Within r²SCAN, thallium calcium cadmium oxide (Tl4CaCdO8) (space group R3m, #160) is found to have a field gradient Vzz (Ca) of -0.15 ×10²¹ V/m², a field gradient's asymmetry (Ca) of 0.00, a quadrupole coupling size (Ca) of 0.146 MHz, a highest NQR line (Ca) of 0.031 MHz, a field gradient Vzz (Cd) of -1.75 ×10²¹ V/m² and a field gradient's asymmetry (Cd) of 0.00.

Am1 Eu1 Ni1 O6 Sb1 (space group F-43m, #216) was studied in r2SCAN+U, where its nearest neighbours (Sb–O) equals 1.95 Å, its nearest neighbours (Ni–O) equals 2.01 Å, its nearest neighbours (Am–O) equals 2.80 Å and its nearest neighbours (Eu–O) equals 2.80 Å.

Ti3V2P3 (space group P63/mcm) was studied in r²SCAN, where its interband ε2 (0.5 eV) equals 98, its interband ε2 (0.75 eV) equals 55, its interband ε2 (1 eV) equals 43, its interband ε2 (1.25 eV) equals 32, its interband ε2 (1.5 eV) equals 27 and its interband ε2 (2 eV) equals 23.

yttrium nickel iridium germanide (Y2Ni3IrGe4) (space group P-4m2, #115) was studied in r²SCAN, where its plasma frequency equals 3.43 eV, its rms Fermi velocity equals 4.00 ×10⁵ m/s, its resistivity times mean free path equals 18.1 ×10⁻¹⁶ Ω m², its lowest plasma frequency equals 2.76 eV, its highest plasma frequency equals 3.72 eV and its resistivity times mean free path along best axis equals 15.5 ×10⁻¹⁶ Ω m².

Within r²SCAN, Ag5TeS6 (space group C2/m) is found to have a mean Bader charge (Ag) of 0.54 e, a mean Bader charge (Te) of 1.23 e and a mean Bader charge (S) of -0.65 e.

Within r2SCAN+rVV10, C4H11BBrF4N (space group P21/m, #11) is found to have an electron density of states mass of 4.3 m_e, an effective density of conduction states at 300 K of 2.2e+20 per cm³, a distance to the next conduction band of 0.05 eV, a hole mass of 3.4 m_e, a hole density of states mass of 8.4 m_e and an effective density of valence states at 300 K of 6.1e+20 per cm³.

Within r²SCAN, silver zinc fluoride (Ag2Zn2F7) (space group P-1, #2) is found to have a bulk over shear modulus of 1.44, a longitudinal sound speed of 3.01 km/s, a transverse sound speed of 1.81 km/s, a mean sound speed of 2.00 km/s, a Debye temperature of 246 K and a minimum lattice thermal conductivity of 0.63 W/(m K).

ScNi4Cd (space group F-43m) was studied in r²SCAN, where its volume equals 13 Å³ per atom.